Relaxed structures from a DFT study of interstitial Cu at the perfect basal screw dislocation in GaN (P63mc)

They can include metastable forms and reference structures, such as a clean host or a free molecule. Learned potentials proposed many of the starting structures, and made any amorphous part.

The defect in the dipole's cell (CuGa288N288, charge -3), relaxed in r2SCAN:
577
Lattice="16.6421 -15.5336 1.5917 16.5744 15.5336 -1.592 0 0 12.7345" pbc="T T T"
N 23.27 7.448 -0.712
Ga 10.372 8.062 -0.593
N 12.215 7.44 -0.458
Ga 21.436 8.097 -0.536
N 21.437 10.049 -0.502
Ga 12.217 10.659 -0.451
N 21.435 4.879 -0.446
Ga 12.22 5.492 -0.413
Ga 17.738 5.511 -0.351
N 17.737 7.462 -0.42
Ga 15.898 8.093 -0.397
N 15.903 10.042 -0.384
Ga 17.74 10.685 -0.392
N 15.903 4.868 -0.325
N 17.74 12.634 -0.308
Ga 15.902 13.269 -0.267
N 12.203 2.261 -0.195
N 17.725 2.28 -0.188
Ga 15.893 2.917 -0.174
N 15.931 -0.314 0.107
Ga 17.765 0.332 0.06
N 21.453 -0.324 0.186
Ga 12.232 0.317 0.162
N 3.86 2.277 0.22
Ga 29.758 2.915 0.226
N 17.77 -2.899 0.301
Ga 15.933 -2.265 0.28
N 12.244 -2.919 0.375
Ga 21.479 -2.276 0.422
N 10.426 -0.325 0.365
Ga 23.271 0.346 0.422
N 26.044 2.244 0.395
Ga 10.411 -2.267 0.521
N 10.405 -5.498 0.641
Ga 7.61 2.9 0.571
N 7.612 4.851 0.63
Ga 26.06 5.495 0.618
Ga 23.309 -4.884 0.714
N 23.289 -2.95 0.747
Ga 6.703 -4.845 0.923
N 24.227 4.865 0.935
Ga 24.205 8.093 0.855
N 27.028 -5.529 1.001
N 6.69 -2.892 0.956
Ga 24.243 2.913 0.955
Ga 9.444 5.481 0.981
N 9.434 7.431 0.982
Ga 27.04 -2.287 1.15
Ga 20.5 5.516 1.142
N 20.498 7.467 1.066
Ga 13.134 8.085 1.142
N 13.142 10.032 1.147
Ga 20.506 10.687 1.105
Ga 4.857 -2.267 1.175
N 9.394 2.246 1.246
N 13.144 4.859 1.201
N 18.658 4.881 1.246
N 14.975 7.455 1.194
Ga 18.661 8.1 1.164
N 18.665 10.05 1.189
Ga 14.976 10.678 1.211
N 28.876 -2.93 1.257
Ga 6.646 0.354 1.316
N 20.456 2.281 1.31
Ga 14.976 5.505 1.252
N 14.981 12.626 1.308
Ga 18.663 13.273 1.29
N 4.838 -0.318 1.399
N 27.096 -0.348 1.387
N 14.96 2.272 1.429
Ga 13.128 2.912 1.386
Ga 18.638 2.929 1.384
N 32.554 -0.317 1.502
Ga 1.16 0.333 1.505
Ga 28.883 0.316 1.497
N 15.019 -13.258 1.75
N 18.659 -0.313 1.69
Ga 14.981 0.323 1.672
Ga 20.48 0.345 1.684
Ga 18.681 -12.61 1.766
N 13.163 -0.324 1.765
N 28.834 2.268 1.811
N 18.695 -10.66 1.921
Ga 15.018 -10.028 1.929
N 15.003 -2.91 1.885
Ga 13.167 -2.271 1.939
Ga 18.687 -2.265 1.89
Ga 4.797 2.928 1.851
N 13.186 -10.669 1.995
Ga 20.534 -10.023 2.011
N 15.01 -8.078 1.993
Ga 18.695 -7.439 2.012
N 18.695 -5.491 1.995
Ga 15.008 -4.858 1.983
N 20.519 -2.905 2.006
Ga 9.442 0.319 1.95
N 6.589 2.242 2.036
Ga 26.999 2.906 1.972
N 20.531 -8.077 2.108
Ga 13.169 -7.446 2.057
N 13.171 -5.498 2.066
Ga 20.537 -4.855 2.077
N 9.469 -8.084 2.224
Ga 9.474 -4.853 2.245
N 9.464 -2.905 2.155
N 24.324 -0.332 2.17
N 27.002 4.859 2.174
Ga 6.664 5.487 2.212
Ga 24.239 -7.46 2.335
N 24.249 -5.511 2.325
Ga 24.253 -2.262 2.329
N 7.637 -5.487 2.492
Ga 7.641 -2.252 2.536
Ga 23.268 5.517 2.52
N 23.265 7.467 2.464
Ga 26.084 -4.87 2.569
N 23.184 2.249 2.635
N 10.388 4.848 2.61
Ga 10.365 8.081 2.586
Ga 21.429 8.106 2.641
N 26.077 -2.926 2.69
N 21.424 4.893 2.734
N 12.208 7.448 2.726
N 21.436 10.055 2.679
Ga 12.207 10.671 2.732
N 3.924 -2.897 2.767
N 7.689 -0.313 2.751
Ga 10.374 2.904 2.836
Ga 12.216 5.498 2.771
Ga 17.728 5.518 2.829
N 17.734 7.467 2.762
Ga 15.894 8.097 2.785
N 15.902 10.045 2.798
Ga 17.739 10.687 2.79
Ga 29.783 -2.271 2.875
Ga 26.046 0.309 2.947
Ga 21.391 2.939 2.857
N 15.894 4.872 2.856
N 17.738 12.636 2.873
Ga 15.9 13.271 2.913
Ga 3.908 0.344 3.042
N 12.204 2.262 2.991
N 17.695 2.282 2.99
Ga 15.871 2.923 3.007
N 2.085 -0.312 3.069
N 29.803 -0.324 3.071
Ga 31.62 0.326 3.111
Ga 17.692 0.334 3.228
N 17.764 -13.255 3.34
N 15.88 -0.321 3.281
N 21.41 -0.314 3.32
Ga 12.234 0.317 3.348
Ga 15.933 -12.615 3.355
N 3.862 2.279 3.404
Ga 29.748 2.914 3.411
N 15.939 -10.665 3.51
Ga 17.775 -10.023 3.519
N 17.751 -2.911 3.482
Ga 15.918 -2.268 3.462
N 10.428 -0.324 3.549
Ga 23.209 0.382 3.464
N 26 2.264 3.547
N 21.462 -10.655 3.605
Ga 12.257 -10.032 3.607
N 17.77 -8.075 3.597
Ga 15.93 -7.442 3.586
N 15.928 -5.494 3.58
Ga 17.768 -4.857 3.575
N 12.246 -2.917 3.56
Ga 21.452 -2.27 3.601
N 12.244 -8.08 3.658
Ga 21.467 -7.445 3.713
N 21.47 -5.498 3.684
Ga 12.245 -4.862 3.663
Ga 10.412 -2.265 3.705
Ga 10.403 -7.442 3.799
N 10.407 -5.492 3.824
Ga 7.611 2.901 3.755
N 7.613 4.851 3.812
Ga 26.059 5.512 3.793
N 23.301 -8.094 3.903
Ga 23.306 -4.845 3.885
N 23.281 -2.895 3.896
Ga 24.204 8.102 4.037
Ga 6.702 -4.841 4.106
N 6.691 -2.889 4.139
Ga 24.203 2.969 4.076
N 24.222 4.909 4.089
N 27.014 -5.503 4.175
Ga 9.441 5.487 4.162
N 9.428 7.439 4.159
N 20.492 7.483 4.245
Ga 27.013 -2.26 4.325
Ga 20.481 5.538 4.317
Ga 13.133 8.09 4.323
Ga 18.654 8.107 4.347
N 13.141 10.037 4.324
Ga 20.504 10.69 4.289
N 28.851 -2.916 4.436
Ga 4.858 -2.265 4.359
N 9.395 2.247 4.43
N 13.144 4.86 4.383
N 18.645 4.889 4.424
Ga 14.976 5.507 4.439
N 14.975 7.457 4.378
N 18.662 10.055 4.372
Ga 14.975 10.681 4.393
N 27.027 -0.318 4.527
Ga 6.648 0.355 4.5
N 20.416 2.291 4.474
N 14.978 12.629 4.487
Ga 18.662 13.274 4.472
N 4.841 -0.316 4.583
N 14.962 2.273 4.622
Ga 13.129 2.912 4.574
Ga 18.606 2.939 4.559
N 32.549 -0.315 4.679
Ga 1.156 0.334 4.686
Ga 28.838 0.319 4.667
N 18.568 -0.326 4.832
Ga 20.361 0.343 4.783
N 15.01 -13.258 4.934
Ga 14.982 0.323 4.869
Ga 18.683 -12.608 4.952
N 13.163 -0.322 4.956
N 28.805 2.27 4.988
Ga 4.798 2.928 5.034
N 18.697 -10.657 5.107
Ga 15.016 -10.029 5.114
N 15.003 -2.909 5.075
Ga 13.166 -2.27 5.126
Ga 18.672 -2.271 5.066
Ga 9.445 0.319 5.136
Ga 26.966 2.904 5.141
N 13.183 -10.67 5.179
Ga 20.535 -10.018 5.195
N 15.009 -8.078 5.179
Ga 13.168 -7.445 5.243
Ga 18.692 -7.441 5.197
N 18.688 -5.495 5.179
Ga 15.007 -4.857 5.17
N 20.501 -2.931 5.17
N 24.281 -0.296 5.216
N 6.59 2.243 5.219
N 20.533 -8.07 5.292
N 13.171 -5.497 5.251
Ga 20.531 -4.866 5.254
N 9.466 -2.902 5.339
N 9.47 -8.07 5.405
Ga 9.475 -4.849 5.429
N 26.99 4.858 5.35
Ga 6.664 5.489 5.393
Ga 24.235 -7.44 5.516
N 24.239 -5.484 5.502
Ga 24.23 -2.222 5.505
N 23.262 7.479 5.644
N 7.637 -5.48 5.675
Ga 7.642 -2.252 5.721
N 23.156 2.412 5.679
Ga 23.258 5.53 5.693
Ga 26.077 -4.847 5.752
N 10.389 4.849 5.791
Ga 10.368 8.075 5.761
Ga 21.426 8.11 5.826
N 3.923 -2.894 5.95
N 26.06 -2.898 5.872
N 7.69 -0.313 5.936
N 21.402 4.934 5.909
N 12.211 7.446 5.907
N 17.736 7.469 5.948
N 21.433 10.059 5.863
Ga 12.211 10.674 5.911
Ga 10.375 2.904 6.019
Ga 21.351 2.995 6.001
N 15.898 4.87 6.041
Ga 12.218 5.497 5.955
Ga 17.732 5.519 6.019
Ga 15.896 8.098 5.97
N 15.901 10.046 5.98
Ga 17.738 10.689 5.974
Ga 29.779 -2.265 6.051
Ga 25.995 0.322 6.129
N 17.738 12.638 6.055
Ga 15.899 13.272 6.093
N 2.083 -0.311 6.249
N 29.795 -0.318 6.229
Ga 3.907 0.344 6.224
N 12.205 2.263 6.177
N 17.711 2.281 6.188
Ga 15.882 2.919 6.199
N 21.207 -0.365 6.343
Ga 31.612 0.328 6.283
Ga 22.956 0.51 6.294
Ga 17.722 0.33 6.435
N 17.76 -13.254 6.522
Ga 15.928 -12.614 6.538
N 15.9 -0.317 6.48
Ga 12.237 0.318 6.537
N 3.861 2.278 6.586
Ga 29.733 2.914 6.588
N 15.937 -10.665 6.694
Ga 17.773 -10.023 6.705
N 12.247 -2.916 6.747
N 17.759 -2.903 6.676
Ga 15.922 -2.266 6.652
N 10.43 -0.324 6.737
N 25.971 2.264 6.726
N 21.463 -10.655 6.787
Ga 12.248 -10.034 6.789
N 12.241 -8.081 6.841
N 17.769 -8.075 6.784
Ga 15.93 -7.44 6.771
N 15.931 -5.491 6.765
Ga 12.245 -4.861 6.849
Ga 17.77 -4.852 6.761
Ga 21.435 -2.263 6.755
Ga 21.47 -7.436 6.898
N 21.475 -5.484 6.87
Ga 10.413 -2.266 6.891
Ga 7.61 2.901 6.937
Ga 10.402 -7.438 6.985
N 10.406 -5.489 7.009
N 7.612 4.852 6.994
Ga 26.055 5.512 6.976
N 23.301 -8.092 7.08
Ga 23.31 -4.815 7.072
N 23.291 -2.844 7.098
Ga 24.184 2.991 7.204
Ga 24.2 8.087 7.228
N 27.023 -5.513 7.34
Ga 6.702 -4.843 7.293
N 6.691 -2.89 7.324
N 24.217 4.928 7.256
Ga 9.443 5.484 7.344
N 9.434 7.435 7.34
N 20.496 7.489 7.435
Ga 4.857 -2.266 7.543
Ga 27.019 -2.253 7.512
Ga 20.489 5.546 7.515
Ga 13.136 8.085 7.505
Ga 18.657 8.109 7.534
N 13.144 10.031 7.503
Ga 20.505 10.686 7.476
N 28.862 -2.914 7.614
N 9.394 2.247 7.612
N 13.148 4.857 7.567
N 18.657 4.884 7.611
Ga 14.981 5.504 7.624
N 14.978 7.455 7.561
N 18.662 10.056 7.556
Ga 14.978 10.68 7.576
N 27.045 -0.31 7.689
Ga 6.647 0.354 7.684
N 20.471 2.295 7.663
N 14.985 12.628 7.67
Ga 18.661 13.273 7.655
N 4.839 -0.317 7.766
Ga 28.851 0.322 7.834
N 14.969 2.273 7.81
Ga 13.134 2.91 7.758
Ga 18.643 2.93 7.752
N 32.545 -0.313 7.853
Ga 1.154 0.333 7.866
N 18.65 -0.311 8.049
Ga 20.475 0.337 7.981
N 14.999 -13.257 8.113
Ga 18.682 -12.608 8.134
N 13.173 -0.322 8.144
Ga 14.995 0.324 8.062
N 28.799 2.271 8.169
Ga 4.797 2.928 8.217
N 18.697 -10.658 8.29
Ga 15.01 -10.029 8.297
N 15.007 -2.907 8.263
Ga 13.17 -2.269 8.312
Ga 18.691 -2.26 8.257
Ga 9.443 0.318 8.32
Ga 26.947 2.889 8.334
N 13.175 -10.67 8.361
Ga 20.535 -10.019 8.377
N 15.007 -8.078 8.363
Ga 13.165 -7.448 8.428
Ga 18.695 -7.436 8.381
N 13.172 -5.498 8.436
N 18.695 -5.488 8.363
Ga 15.009 -4.856 8.356
Ga 20.538 -4.854 8.442
N 20.523 -2.907 8.364
N 6.589 2.243 8.402
N 20.532 -8.072 8.471
N 9.464 -2.906 8.524
Ga 23.23 0.636 8.521
N 26.978 4.846 8.535
N 9.47 -8.071 8.588
Ga 9.472 -4.855 8.616
Ga 6.664 5.486 8.576
Ga 24.238 -7.451 8.692
N 24.252 -5.499 8.676
Ga 24.317 -2.311 8.767
N 23.271 7.444 8.84
N 7.634 -5.489 8.861
Ga 26.107 -4.894 8.936
Ga 7.641 -2.253 8.905
N 23.258 2.512 8.933
Ga 23.283 5.473 8.908
N 10.39 4.847 8.974
Ga 10.375 8.056 8.951
Ga 21.437 8.095 9.016
N 21.436 10.049 9.049
N 26.144 -2.976 9.065
N 3.922 -2.897 9.135
N 24.576 -0.496 9.059
N 7.689 -0.314 9.12
N 21.414 4.92 9.099
Ga 12.222 5.491 9.138
N 12.219 7.438 9.091
N 17.739 7.464 9.133
Ga 12.223 10.658 9.098
Ga 29.785 -2.269 9.232
Ga 10.375 2.902 9.201
Ga 21.406 2.975 9.21
N 15.905 4.868 9.226
Ga 17.741 5.513 9.205
Ga 15.899 8.094 9.154
N 15.902 10.043 9.164
Ga 17.739 10.687 9.159
N 17.739 12.636 9.24
Ga 15.9 13.27 9.279
N 2.081 -0.312 9.431
N 29.803 -0.319 9.408
Ga 3.905 0.343 9.407
Ga 26.185 0.292 9.439
N 12.205 2.261 9.359
N 17.732 2.282 9.374
Ga 15.898 2.917 9.383
Ga 31.621 0.327 9.463
N 21.459 -0.325 9.619
Ga 17.767 0.333 9.633
N 17.757 -13.254 9.703
Ga 15.925 -12.614 9.716
N 15.932 -0.313 9.667
Ga 12.237 0.317 9.719
Ga 15.934 -2.263 9.837
N 3.86 2.277 9.769
Ga 29.738 2.912 9.766
N 15.937 -10.665 9.875
Ga 17.773 -10.022 9.886
N 15.936 -5.49 9.948
Ga 17.776 -4.847 9.946
N 12.246 -2.918 9.93
N 17.771 -2.897 9.863
Ga 21.491 -2.279 9.948
N 10.43 -0.325 9.919
N 21.462 -10.656 9.97
Ga 12.238 -10.041 9.974
N 12.238 -8.086 10.025
N 17.771 -8.073 9.966
Ga 15.932 -7.44 9.953
Ga 12.244 -4.864 10.032
N 26.043 2.236 9.961
Ga 21.464 -7.448 10.08
N 21.466 -5.502 10.054
Ga 10.412 -2.267 10.074
Ga 7.609 2.899 10.12
Ga 10.398 -7.448 10.172
N 10.405 -5.496 10.195
N 7.612 4.851 10.178
Ga 26.046 5.478 10.174
N 23.303 -8.094 10.263
Ga 23.315 -4.887 10.264
N 23.311 -2.96 10.306
Ga 24.204 8.083 10.41
N 27.036 -5.539 10.538
Ga 6.702 -4.846 10.477
N 6.69 -2.892 10.508
Ga 24.22 2.833 10.527
N 24.226 4.837 10.496
Ga 9.444 5.477 10.531
N 9.438 7.425 10.531
Cu 23.232 -0.221 10.642
N 20.5 7.473 10.623
Ga 4.856 -2.267 10.727
Ga 27.052 -2.296 10.705
Ga 20.503 5.524 10.705
N 14.98 7.452 10.745
Ga 13.138 8.08 10.692
Ga 18.662 8.101 10.718
N 13.147 10.026 10.696
N 18.664 10.051 10.74
Ga 20.507 10.683 10.658
N 28.892 -2.934 10.805
N 9.393 2.246 10.795
N 13.149 4.856 10.752
N 18.666 4.878 10.799
Ga 14.982 5.502 10.806
Ga 14.98 10.676 10.762
Ga 18.662 13.272 10.84
N 4.837 -0.318 10.95
Ga 6.645 0.354 10.867
N 20.5 2.29 10.852
Ga 13.135 2.909 10.939
Ga 18.667 2.923 10.939
N 14.991 12.623 10.859
N 27.156 -0.362 10.964
N 32.546 -0.314 11.04
N 14.969 2.272 10.987
Ga 1.156 0.332 11.05
Ga 28.92 0.317 11.052
N 18.721 -0.301 11.24
Ga 14.999 0.324 11.237
Ga 20.582 0.348 11.202
N 15.004 -13.258 11.294
Ga 18.68 -12.61 11.316
N 13.176 -0.322 11.323
N 15.008 -2.908 11.442
Ga 18.712 -2.252 11.44
N 28.84 2.267 11.365
Ga 4.796 2.926 11.401
N 13.177 -10.671 11.541
N 18.695 -10.66 11.472
Ga 15.011 -10.029 11.478
N 15.009 -8.079 11.544
N 18.701 -5.486 11.547
Ga 15.01 -4.856 11.537
Ga 13.17 -2.271 11.493
Ga 9.441 0.318 11.501
Ga 26.999 2.898 11.533
Ga 20.534 -10.023 11.561
Ga 13.167 -7.449 11.608
Ga 18.697 -7.435 11.564
N 13.173 -5.499 11.617
Ga 20.545 -4.85 11.626
N 20.542 -2.897 11.554
N 6.589 2.242 11.586
N 20.532 -8.078 11.657
N 9.462 -2.907 11.706
N 27.001 4.851 11.729
N 9.467 -8.093 11.776
Ga 9.472 -4.855 11.798
Ga 6.663 5.482 11.763
Ga 24.241 -7.47 11.884
N 24.257 -5.524 11.877
N 7.635 -5.493 12.045
Ga 24.314 -2.355 11.953
Ga 26.108 -4.912 12.122
Ga 7.64 -2.254 12.088
N 24.496 -0.478 12.056
Ga 23.283 5.487 12.082
N 23.225 2.224 12.244
N 10.389 4.846 12.161
N 26.138 -2.988 12.251
N 3.923 -2.899 12.319
N 7.687 -0.314 12.303
Ga 29.794 -2.276 12.426
Ga 10.374 2.901 12.384
Ga 21.431 2.919 12.419
N 2.081 -0.313 12.617
N 29.83 -0.329 12.628
Ga 3.905 0.343 12.592
Ga 26.145 0.28 12.556
Ga 31.637 0.326 12.662
N 17.76 -13.256 12.887
Ga 15.928 -12.615 12.899
N 15.937 -10.665 13.057
Ga 17.773 -10.023 13.068
N 17.771 -8.074 13.148
Ga 15.932 -7.44 13.135
N 15.936 -5.491 13.13
Ga 17.775 -4.849 13.126
N 21.461 -10.658 13.155
Ga 12.253 -10.035 13.159
N 12.243 -8.083 13.209
N 21.465 -5.502 13.239
Ga 12.243 -4.865 13.213
Ga 21.464 -7.45 13.264
Ga 10.4 -7.451 13.351
N 23.3 -8.099 13.453
